Computed values

crystal; case; theory; remark; formation energy referenced to solid Ru and gas-phase CH₄, H₂O and H₂ [eV]
acetylacetonato complex Ru(acac)(CO)₂ adsorbed on the (101̄5) face of ruthenium; acac: acetylacetonate; r²SCAN+rVV10//rev-vdW-DF2; "the same calculation in rev-vdW-DF2 missed its lab check; some starts fell apart, so it may be short-lived"; 5.92